Sc<sub>5</sub>ZrP<sub>6</sub> (space group C2/m) was studied in r2SCAN, where its unscreened Drude ħω_p equals 3.71 eV, its lowest unscreened intraband plasma energy over electric-field directions equals 3.63 eV, its lowest plasmon energy equals 17.88 eV, its absorptance averaged over the solar spectrum in the opaque limit equals 58 %, its light transmittance τ<sub>v</sub> of a 10 nm layer equals 31 % and its spectral width of the hyperbolic regime equals 0.00 eV.

Within r2SCAN, CaLaPd<sub>2</sub>Cu<sub>2</sub> (space group P-3m1) is found to have an unscreened Drude ħω_p of 4.15 eV, a lowest unscreened intraband plasma energy over electric-field directions of 3.50 eV, a lowest plasmon energy of 8.92 eV, an absorptance averaged over the solar spectrum in the opaque limit of 45 %, a light transmittance τ<sub>v</sub> of a 10 nm layer of 27 % and a spectral width of the hyperbolic regime of 0.00 eV.

Within r2SCAN, Ba2In3Sn2 (space group C2/m) is found to have an unscreened Drude ħω_p of 3.24 eV, a lowest unscreened intraband plasma energy over electric-field directions of 1.85 eV, a lowest plasmon energy of 10.55 eV, an absorptance averaged over the solar spectrum in the opaque limit of 41 %, a light transmittance τ<sub>v</sub> of a 10 nm layer of 21 % and a spectral width of the hyperbolic regime of 0.00 eV.

Within r2SCAN, BaMgCuAs<sub>2</sub> (space group I-4m2) is found to have an unscreened Drude ħω_p of 3.25 eV, a lowest plasmon energy of 12.67 eV, an absorptance averaged over the solar spectrum in the opaque limit of 63 %, a light transmittance τ<sub>v</sub> of a 10 nm layer of 56 %, a spectral width of the hyperbolic regime of 0.00 eV and a mean ε2 over 800–2500 nm (interband only, no Drude term) of 8.0.

Co<sub>4</sub>ZnGa<sub>11</sub> (space group P2/m) was studied in r2SCAN, where its unscreened Drude ħω_p equals 2.22 eV, its lowest unscreened intraband plasma energy over electric-field directions equals 1.73 eV, its lowest plasmon energy equals 14.86 eV, its absorptance averaged over the solar spectrum in the opaque limit equals 51 %, its light transmittance τ<sub>v</sub> of a 10 nm layer equals 20 % and its spectral width of the hyperbolic regime equals 0.00 eV.

Within r2SCAN, LaY<sub>2</sub>Mg<sub>3</sub> (space group P4/mmm) is found to have an unscreened Drude ħω_p of 2.79 eV, a lowest plasmon energy of 11.08 eV, a −ε′/ε″ (633 nm) of 0.25, an absorptance averaged over the solar spectrum in the opaque limit of 41 %, a light transmittance τ<sub>v</sub> of a 10 nm layer of 28 % and a spectral width of the hyperbolic regime of 0.00 eV.

Within r2SCAN, La<sub>2</sub>IrCu (space group P2<sub>1</sub>/m) is found to have an unscreened Drude ħω_p of 3.96 eV, a lowest unscreened intraband plasma energy over electric-field directions of 3.36 eV, a lowest plasmon energy of 12.01 eV, an absorptance averaged over the solar spectrum in the opaque limit of 44 %, a light transmittance τ<sub>v</sub> of a 10 nm layer of 27 % and a spectral width of the hyperbolic regime of 0.00 eV.

Sc<sub>4</sub>Pt<sub>2</sub>Ga (space group R-3m) was studied in r2SCAN, where its unscreened Drude ħω_p equals 2.70 eV, its lowest unscreened intraband plasma energy over electric-field directions equals 2.50 eV, its lowest plasmon energy equals 13.54 eV, its −ε′/ε″ (633 nm) equals 0.13, its absorptance averaged over the solar spectrum in the opaque limit equals 48 % and its light transmittance τ<sub>v</sub> of a 10 nm layer equals 39 %.

Within r2SCAN, NiSnGe (space group Pnma) is found to have an unscreened Drude ħω_p of 5.54 eV, a lowest unscreened intraband plasma energy over electric-field directions of 5.37 eV, a lowest plasmon energy of 16.05 eV, a −ε′/ε″ (633 nm) of 0.02, an absorptance averaged over the solar spectrum in the opaque limit of 37 % and a light transmittance τ<sub>v</sub> of a 10 nm layer of 15 %.

Cu<sub>2</sub>MnSb (space group P4/mmm) was studied in r2SCAN, where its unscreened Drude ħω_p equals 4.61 eV, its lowest unscreened intraband plasma energy over electric-field directions equals 4.27 eV, its lowest plasmon energy equals 15.43 eV, its absorptance averaged over the solar spectrum in the opaque limit equals 39 %, its light transmittance τ<sub>v</sub> of a 10 nm layer equals 19 % and its spectral width of the hyperbolic regime equals 0.00 eV.

YInSi (space group Cmcm) was studied in r2SCAN, where its unscreened Drude ħω_p equals 4.91 eV, its lowest unscreened intraband plasma energy over electric-field directions equals 4.49 eV, its lowest plasmon energy equals 13.54 eV, its −ε′/ε″ (633 nm) equals 0.24, its absorptance averaged over the solar spectrum in the opaque limit equals 37 % and its light transmittance τ<sub>v</sub> of a 10 nm layer equals 25 %.

Within r2SCAN, ScHfPtZn (space group F-43m) is found to have an unscreened Drude ħω_p of 4.68 eV, a lowest plasmon energy of 14.02 eV, a −ε′/ε″ (633 nm) of 0.28, an absorptance averaged over the solar spectrum in the opaque limit of 46 %, a light transmittance τ<sub>v</sub> of a 10 nm layer of 51 % and a mean ε2 over 800–2500 nm (interband only, no Drude term) of 31.